Computed values

## pristine (100) surface of TiN, reaction [C6H5N]H* + Mn(iPr-amd)2 → [C6H5N]Mn(iPr-amd)* + HiPr-amd (Mn(iPr-amd)2 = bis(N,N'-diisopropylacetamidinato)manganese) at a full inhibitor layer of aniline (bound by aniline → C6H6N* + ½ H2; 4.5 per nm²), less one molecule per cell,, 10 Pa gas pressure, 1.78 nm² cell
transition-state theory on r2SCAN+rVV10 results
remark: not checked against measurements; a higher saddle may lie on the way; an unconfirmed saddle; with estimated vibrations
Arrhenius activation energy of the reaction from the adsorbed state (250 °C): 2.75 eV
log10 of the prefactor of the reaction from the adsorbed state in s⁻¹ (250 °C): 12.1
log10 of the rate constant of the reaction from the adsorbed state in s⁻¹ (250 °C): -14.4
log10 of the reverse rate constant in s⁻¹ (250 °C): 11.4
log10 of the reaction probability per collision (250 °C): -27.4

## 2×1 reconstruction of the Si0.5Ge0.5 (100) surface terminated with one hydrogen per dimerized atom, reaction Ge-H* + PH2(tBu) → Ge-PH2* + isobutane (PH2(tBu) = (tert-butyl)phosphine), 10 Pa gas pressure, 1.22 nm² cell
transition-state theory on ωB97M-V//r2SCAN+rVV10 results
remark: r2SCAN+rVV10 missed its lab check on sticking probabilities; a lower path may exist; a structure isn't fully relaxed; its electronic state is in doubt; one random arrangement of the alloy; with estimated vibrations
log10 of the rate constant of the reaction from the adsorbed state in s⁻¹ (250 °C): -20.5

## Cu (111), bare, reaction C2F3O2* + H2O → CF3COOH + OH* at a full inhibitor layer of CF3COOH (bound by CF3COOH → C2O2F3* + ½ H2; 6.1 per nm²), A = 1.48 nm² per cell
RPBE//r2SCAN+rVV10 results
remark: r2SCAN+rVV10 missed its lab check on layers' densities and losses
transition-state energy (relative to the separated reactants): 0.83 eV
reaction energy (from the separated reactants to the adsorbed products): 0.63 eV
reaction energy (from the separated reactants to the separated products): -0.53 eV
desorption energy of the gaseous product: -1.15 eV

## amorphous HfO2 with 6.7×10¹⁴ OH/cm², reaction [C6H5N]H* + ZnEt2 → [C6H5N]ZnEt* + C2H6 (ZnEt2 = diethylzinc) at a full inhibitor layer of aniline (bound by aniline + OH* → C6H6N* + H2O; 4.2 per nm²), A = 1.19 nm² per cell
r2SCAN+rVV10 results
remark: one patch of a glass that a learned potential made
reacting H-C distance at the transition state: 1.39 Å
reacting Zn-N distance at the transition state: 2.78 Å
reacting N-H distance at the transition state: 1.44 Å
reacting Zn-C distance at the transition state: 2.08 Å